MoVSe4 (Pm), freestanding sheet, 2 layers by r2SCAN → work function Φ 5.60 eV
Hf4BN2 (Cmcm), S substituting for N, 1 in 12 by BEEF-vdW → near-Fermi-level density of states (DOS, window half-width ≈ 0.4 eV) 0.376 states/eV per atom
Cs3MoO3F3 (R3), P at the O position, 1 in 9 by PBEsol → net magnetic moment of the simulation cell (spin only) 1 Bohr magnetons, maximum local spin moment 0.461 Bohr magnetons
ordered In0.75Al0.25As0.75P0.25 (P4/mmm) by r2SCAN → cell volume per atom 21.3 Å3/atom
UAg2Tl2Se4(010) (C2/m), 6.3 Å film by PBEsol+SOC → near-Fermi-level density of states (DOS, window half-width ≈ 0.2 eV) 0.382 states/eV per atom, maximum local spin moment 0.553 Bohr magnetons, largest absolute orbital contribution to an atom's magnetic moment 0.766 Bohr magnetons
CaY2ZrP4 (P2/m) by r2SCAN → near-Fermi-level density of states (DOS, window half-width ≈ 0.4 eV) 0.135 states/eV per atom
TiSi4C5 (I-4), neutral Si-on-C antisite (next to 4 Si), 40-atom cell, from the pure elements by r2SCAN → E_f 3.11 eV
Si6GeSn5 (Cm), neutral Si on the Sn site (site 4 of 5), 36-atom cell, from the pure elements by r²SCAN+rVV10 → E_f -0.19 eV